Calculated properties

the Ti-Co-Cu-Al compound Ti4CoCuAl4 (space group Amm2) was studied in AM05 (remark: doubtful: it includes the strain energy of another functional's geometry), where its ΔE_f equals -0.39 eV per atom.
In7Sn2 (space group P-31m) was studied in LDA, where its ΔE_f equals 0.02 eV per atom.
Within r²SCAN+D3(BJ), the Rh-Al-In compound Rh3Al2In (space group P4/mmm) is found to have a ΔE_f of -0.96 eV per atom.
Ti3Mo (space group P4/nmm) was studied in MACE-MPA-0 (machine-learned potential), where its ΔE_f equals -0.02 eV per atom.
Within vdW-DF-cx, ordered Sc0.25In0.25Al0.5N (space group P-4m2) (remark: doubtful: it includes the strain energy of another functional's geometry) is found to have a ΔE_f of -1.28 eV per atom.
MgHfO3 (magnesium hafnate) (space group R-3) was studied in PBEsol (remark: doubtful: two programs disagree under PBEsol), where its ΔE_f equals -3.19 eV per atom.
Rb2AuF (space group R-3m) was studied in r2SCAN, where its ΔE_f equals -1.51 eV per atom.
Y2PdPtAu2Ag2 (space group C222) was studied in SG4, where its ΔE_f equals -0.61 eV per atom.
Within optPBE-vdW, Ba3Mg2CdO6 (barium magnesium cadmium oxide) (space group C2) is found to have a ΔE_f of -2.57 eV per atom.
ordered Al0.75Ga0.25As0.5Sb0.5 (space group C2) was studied in HSE06, where its ΔE_f equals -0.41 eV per atom.
Within PBEsol, InGaAlAs3 (indium gallium aluminum arsenide) (space group Imm2) is found to have a ΔE_f of -0.30 eV per atom.
Within PBEsol+D3(BJ), Li5PO (space group P4/mmm) (remark: doubtful: it includes the strain energy of another functional's geometry) is found to have a ΔE_f of -1.14 eV per atom.
CrCu8 (space group I4/mmm) was studied in r2SCAN, where its ΔE_f equals 0.07 eV per atom.
ordered Ge0.2Si0.8C (space group I-4m2) was studied in r2SCAN, where its ΔE_f equals -0.21 eV per atom.
Within WC, BeMg3TeS3 (space group Cm) (remark: doubtful: it includes the strain energy of another functional's geometry) is found to have a ΔE_f of -1.07 eV per atom.
KNa2InCl6 (potassium sodium indium chloride) (space group R-3) was studied in r²SCAN+D3(BJ) (remark: doubtful: it includes the strain energy of another functional's geometry), where its ΔE_f equals -1.89 eV per atom.
RbZn2BO3Br2 (space group R32) was studied in r2SCAN, where its ΔE_f equals -1.96 eV per atom.
Within r²SCAN-L, the Rh-Cu-Sn compound Rh2CuSn (space group P4/mmm) is found to have a ΔE_f of -0.24 eV per atom.
Within r2SCAN, Ba2AuSb (barium gold antimonide) (space group P4/mmm) is found to have a ΔE_f of -1.02 eV per atom.
the W-Ru-Ir compound WRu2Ir (space group Ama2) was studied in r2SCAN, where its ΔE_f equals -0.23 eV per atom.
Within PBEsol, MgLaGe2 (magnesium lanthanum germanide) (space group P4/mmm) is found to have a ΔE_f of -0.52 eV per atom.
WNb3Si3Ge (space group Pm) was studied in PBEsol, where its ΔE_f equals -0.30 eV per atom.
Within r2SCAN, the La-Cu-Ga-Al compound La2CuGaAl6 (space group P4mm) is found to have a ΔE_f of -0.50 eV per atom.
Within r2SCAN, ordered Cd0.5Zn0.5Sn0.5Ge0.5Se2 (space group Pm) is found to have a ΔE_f of -0.50 eV per atom.
ZrPtSi2 (zirconium platinum silicide) (space group R-3m) was studied in PBEsol, where its ΔE_f equals -0.78 eV per atom.
InGa2P2As (space group I-4m2) was studied in LDA, where its ΔE_f equals -0.30 eV per atom.
Within BEEF-vdW, orthorhombic stannous selenide (space group Pnma) is found to have a ΔE_f of -0.47 eV per atom. Experimentally, it has a formation enthalpy of -88.7 kJ/mol (298.15 K).
Within r²SCAN+rVV10, BiSAt (space group P21/m) (remark: doubtful: it includes the strain energy of another functional's geometry) is found to have a ΔE_f of -0.55 eV per atom.
Within r2SCAN, Ba2Ca4HfO8 (barium calcium hafnium oxide) (space group I4/mmm) is found to have a ΔE_f of -3.08 eV per atom.
ZrV2C2 (space group Immm) was studied in LDA (remark: doubtful: it includes the strain energy of another functional's geometry), where its ΔE_f equals -0.68 eV per atom.
Within LDA, ordered Ac2NOBr0.5Cl0.5 (space group C222) is found to have a ΔE_f of -2.57 eV per atom.
Within PBEsol, RbBaSbCl6 (space group P312) is found to have a ΔE_f of -1.72 eV per atom.